## bare Cu(111), reaction Ru(EtCp)2 → Ru(EtCp)* + EtCp* (Ru(EtCp)2 = bis(ethylcyclopentadienyl)ruthenium) at a full inhibitor layer of 1,2,4-triazole (bound by triazole → C2H2N3* + ½ H2; 5.4 per nm²), less one molecule per cell,, 1.48 nm² cell
optB88-vdW//r2SCAN+rVV10 results
remark: not checked against measurements; a product has no bond to the surface, and might desorb; the inhibitors move aside, over an unknown barrier
reaction energy (from the separated reactants to the adsorbed products): 1.00 eV

## TiN(111) covered by a complete O layer continuing the N sublattice, with H on one third of the O atoms, reaction Ru(C6H6)(chd) → Ru(C6H6)* + chd (Ru(C6H6)(chd) = (benzene)(1,3-cyclohexadiene)ruthenium), supercell area of 0.93 nm²
r2SCAN+rVV10 results
remark: not checked against measurements
reaction energy (from the separated reactants to the separated products): 1.44 eV

## a-Si3N4 with an areal density of 4.3 per nm² for NH2 and 4.3 per nm² for NH, reaction N-H* + HfCl4 → N-HfCl3* + HCl at a full inhibitor layer of pinacolborane (bound by HBpin + H* → BC6H12O2* + H2; 1.7 per nm²), supercell area of 1.16 nm²
ωB97M-V//r2SCAN+rVV10 results
remark: not checked against measurements; its edge-sharing tetrahedra may be unusually reactive; one patch of a glass that a learned potential made; the slab has a lower form
reaction energy (from the separated reactants to the adsorbed products): -0.84 eV

## bare C54-TiSi2(001), reaction C2H3O2* + H2 → AcOH + H* at a full inhibitor layer of acetic acid (bound by AcOH → C2H3O2* + H*; 3.2 per nm²), 1.57 nm² cell
rev-vdW-DF2//r2SCAN+rVV10 results
remark: r2SCAN+rVV10 missed its lab check on layers' densities and losses; other bonds change too; the slab has a lower form
reaction energy (from the separated reactants to the adsorbed products): 0.66 eV
reaction energy (from the separated reactants to the separated products): 1.49 eV
desorption energy of the gaseous product: 0.83 eV

## amorphous HfO2 with 6.7 OH/nm², reaction [C4H9S]* + ZrCp(NMe2)3 → NMe2* + [C4H9S]Zr(C5H5)(NMe2)2 (ZrCp(NMe2)3 = (cyclopentadienyl)tris(dimethylamido)zirconium) at a full inhibitor layer of butanethiol (bound by BuSH + OH* → C4H9S* + H2O; 3.3 per nm²), supercell area of 1.19 nm²
optB88-vdW//r2SCAN+rVV10 results
remark: not checked against measurements; one patch of a glass that a learned potential made
reaction energy (from the separated reactants to the adsorbed products): -0.74 eV
reaction energy (from the separated reactants to the separated products): 0.36 eV

## native cobalt oxide, modelled as wurtzite CoO(0001) with 5.7 bridging OH/nm², reaction O-H* + Mo(NtBu)2(NMe2)2 → O-Mo(NtBu)2(NMe2)* + HNMe2 (Mo(NtBu)2(NMe2)2 = bis(tert-butylimido)bis(dimethylamido)molybdenum), supercell area of 1.40 nm²
optB88-vdW//r2SCAN+rVV10 results
remark: not checked against measurements; this method nearly closes the oxide's gap
reaction energy (from the separated reactants to the adsorbed products): -2.54 eV
reaction energy (from the separated reactants to the separated products): -1.62 eV
desorption energy of the gaseous product: 0.93 eV

## α-cristobalite SiO2(101) with 4.9 Si-H per nm², reaction Ru(PhEt)(Et-chd) → Ru(PhEt)* + Et-chd (with further changes of bonds; Ru(PhEt)(Et-chd) = (1-ethyl-1,4-cyclohexadiene)(ethylbenzene)ruthenium), 1.63 nm² cell
rev-vdW-DF2//r2SCAN+rVV10 results
remark: not checked against measurements; other bonds change too
reaction energy (from the separated reactants to the separated products): 1.12 eV

## a-MoO3 with 4.1 OH/nm² (Mo native oxide model), reaction O-H* + HfCl4 → O-HfCl3* + HCl at a full inhibitor layer of pyridine (bound by pyridine → C5H4N* + H*; 2.0 per nm²), less one molecule per cell,, supercell area of 1.46 nm²
HSE06-D3(BJ)//r2SCAN+rVV10 results
remark: not checked against measurements; a structure isn't fully relaxed; one patch of a glass that a learned potential made
reaction energy (from the separated reactants to the adsorbed products): -1.01 eV